r²SCAN gives Np2Sb (P6_3/mmc) a unscreened plasma energy of free electrons of 2.40 eV, a least unscreened plasma energy over polarisations of 1.84 eV, a lowest plasmon of 15.76 eV, a sunlight absorbed by an opaque piece of 45 %, a daylight through a 10 nm film of 18 % and a width of hyperbolic range of 0.00 eV.

r²SCAN gives Sr2PtAu2 (C2/m) a unscreened plasma energy of free electrons of 3.34 eV, a least unscreened plasma energy over polarisations of 2.89 eV, a lowest plasmon of 7.46 eV, a sunlight absorbed by an opaque piece of 53 %, a daylight through a 10 nm film of 38 % and a width of hyperbolic range of 0.00 eV.

r²SCAN predicts that Ba3InTe2O9 (P-3m1) has a unscreened plasma energy of free electrons of 2.58 eV, a least unscreened plasma energy over polarisations of 2.52 eV, a lowest plasmon of 0.97 eV, an interband onset of 1.21 eV, a width of clear window above plasmon of 0.24 eV and a sunlight absorbed by an opaque piece of 78 %.

r²SCAN predicts that Sr2CaZn3 (P4/mmm) has a unscreened plasma energy of free electrons of 5.02 eV, a least unscreened plasma energy over polarisations of 4.56 eV, a lowest plasmon of 9.49 eV, a plasmonic quality −ε1/ε2 at 633 nm of 0.58, a sunlight absorbed by an opaque piece of 31 % and a daylight through a 10 nm film of 40 %.

r²SCAN gives Ti4Nb3Al9 (P4/mmm) a unscreened plasma energy of free electrons of 3.16 eV, a least unscreened plasma energy over polarisations of 3.07 eV, a lowest plasmon of 17.11 eV, a plasmonic quality −ε1/ε2 at 633 nm of 0.10, a sunlight absorbed by an opaque piece of 39 % and a daylight through a 10 nm film of 23 %.

r²SCAN gives LaHfRh (P4/nmm) a unscreened plasma energy of free electrons of 4.45 eV, a least unscreened plasma energy over polarisations of 4.07 eV, a lowest plasmon of 12.32 eV, a sunlight absorbed by an opaque piece of 46 %, a daylight through a 10 nm film of 28 % and a width of hyperbolic range of 0.00 eV.

r²SCAN predicts that Sr3Al2Sn2 (Immm) has a unscreened plasma energy of free electrons of 2.30 eV, a least unscreened plasma energy over polarisations of 0.90 eV, a lowest plasmon of 0.64 eV, an interband onset of 0.67 eV, a width of clear window above plasmon of 0.03 eV and a sunlight absorbed by an opaque piece of 57 %.

r²SCAN predicts that TiPd2Cu2 (C2/m) has a unscreened plasma energy of free electrons of 4.35 eV, a least unscreened plasma energy over polarisations of 3.81 eV, a lowest plasmon of 10.15 eV, a sunlight absorbed by an opaque piece of 42 %, a daylight through a 10 nm film of 17 % and a width of hyperbolic range of 0.00 eV.

r²SCAN gives RhPd6Cu (P4/mmm) a unscreened plasma energy of free electrons of 5.09 eV, a least unscreened plasma energy over polarisations of 4.29 eV, a lowest plasmon of 7.81 eV, a plasmonic quality −ε1/ε2 at 633 nm of 0.81, a sunlight absorbed by an opaque piece of 25 % and a daylight through a 10 nm film of 20 %.

r²SCAN predicts that ScCoC2 (P4/nmm) has a unscreened plasma energy of free electrons of 2.81 eV, a least unscreened plasma energy over polarisations of 2.51 eV, a lowest plasmon of 8.70 eV, a plasmonic quality −ε1/ε2 at 633 nm of 0.05, a sunlight absorbed by an opaque piece of 47 % and a daylight through a 10 nm film of 28 %.

r²SCAN gives BaPdAg2In4 (R-3m) a unscreened plasma energy of free electrons of 4.99 eV, a least unscreened plasma energy over polarisations of 1.98 eV, a lowest plasmon of 10.35 eV, a plasmonic quality −ε1/ε2 at 633 nm of 0.18, a sunlight absorbed by an opaque piece of 36 % and a daylight through a 10 nm film of 26 %.

r²SCAN gives FePt2 (Cmcm) a unscreened plasma energy of free electrons of 4.86 eV, a least unscreened plasma energy over polarisations of 4.59 eV, a plasmonic quality −ε1/ε2 at 633 nm of 0.15, a sunlight absorbed by an opaque piece of 34 %, a daylight through a 10 nm film of 14 % and a width of hyperbolic range of 0.00 eV.

r²SCAN predicts that Sc3Pd4P4 (Immm) has a unscreened plasma energy of free electrons of 2.74 eV, a least unscreened plasma energy over polarisations of 1.46 eV, a lowest plasmon of 17.56 eV, a sunlight absorbed by an opaque piece of 52 %, a daylight through a 10 nm film of 26 % and a width of hyperbolic range of 0.18 eV.

r²SCAN gives DyCuSi (P6_3/mmc) a unscreened plasma energy of free electrons of 2.94 eV, a least unscreened plasma energy over polarisations of 2.09 eV, a lowest plasmon of 15.29 eV, a plasmonic quality −ε1/ε2 at 633 nm of 0.58, a sunlight absorbed by an opaque piece of 46 % and a daylight through a 10 nm film of 43 %.

r²SCAN gives Sc3RhGa2AlSn2 (Amm2) a unscreened plasma energy of free electrons of 2.93 eV, a lowest plasmon of 14.93 eV, a sunlight absorbed by an opaque piece of 49 %, a daylight through a 10 nm film of 22 %, a width of hyperbolic range of 0.00 eV and a mean interband ε2 from 800 to 2500 nm of 18.

r²SCAN gives Ti4ZnAlN2 (P-6m2) a unscreened plasma energy of free electrons of 2.40 eV, a least unscreened plasma energy over polarisations of 1.74 eV, a lowest plasmon of 15.59 eV, a sunlight absorbed by an opaque piece of 45 %, a daylight through a 10 nm film of 25 % and a width of hyperbolic range of 0.00 eV.

r²SCAN gives Ba2Zn4SnSi3 (P4mm) a unscreened plasma energy of free electrons of 3.43 eV, a least unscreened plasma energy over polarisations of 2.35 eV, a lowest plasmon of 12.55 eV, a sunlight absorbed by an opaque piece of 48 %, a daylight through a 10 nm film of 20 % and a width of hyperbolic range of 0.00 eV.

r²SCAN gives Hf2Au3 (I4/mmm) a unscreened plasma energy of free electrons of 3.35 eV, a least unscreened plasma energy over polarisations of 2.14 eV, a lowest plasmon of 11.68 eV, a sunlight absorbed by an opaque piece of 49 %, a daylight through a 10 nm film of 29 % and a width of hyperbolic range of 0.00 eV.

r²SCAN predicts that Sc8Ti (I4/mmm) has a unscreened plasma energy of free electrons of 2.06 eV, a least unscreened plasma energy over polarisations of 2.00 eV, a lowest plasmon of 7.04 eV, a plasmonic quality −ε1/ε2 at 633 nm of 0.15, a sunlight absorbed by an opaque piece of 46 % and a daylight through a 10 nm film of 35 %.

r²SCAN gives Y5In2Si (Pbam) a unscreened plasma energy of free electrons of 1.82 eV, a least unscreened plasma energy over polarisations of 1.51 eV, a lowest plasmon of 13.07 eV, a plasmonic quality −ε1/ε2 at 633 nm of 0.14, a sunlight absorbed by an opaque piece of 47 % and a daylight through a 10 nm film of 35 %.

r²SCAN predicts that Ti6Pt7Al16 (Fm-3m) has a unscreened plasma energy of free electrons of 2.67 eV, a sunlight absorbed by an opaque piece of 47 %, a daylight through a 10 nm film of 20 % and a mean interband ε2 from 800 to 2500 nm of 28.

r²SCAN predicts that NbVC (P3m1) has a unscreened plasma energy of free electrons of 2.82 eV, a least unscreened plasma energy over polarisations of 2.73 eV, a sunlight absorbed by an opaque piece of 43 %, a daylight through a 10 nm film of 17 % and a mean interband ε2 from 800 to 2500 nm of 41.

r²SCAN predicts that Zr3Pt2AuAl3 (P-62m) has a unscreened plasma energy of free electrons of 2.76 eV, a least unscreened plasma energy over polarisations of 2.02 eV, a lowest plasmon of 16.44 eV, a sunlight absorbed by an opaque piece of 43 %, a daylight through a 10 nm film of 18 % and a width of hyperbolic range of 0.00 eV.

r²SCAN predicts that La3MgIn12 (P4/mmm) has a unscreened plasma energy of free electrons of 4.62 eV, a least unscreened plasma energy over polarisations of 3.46 eV, a lowest plasmon of 11.70 eV, a plasmonic quality −ε1/ε2 at 633 nm of 0.94, a sunlight absorbed by an opaque piece of 25 % and a daylight through a 10 nm film of 18 %.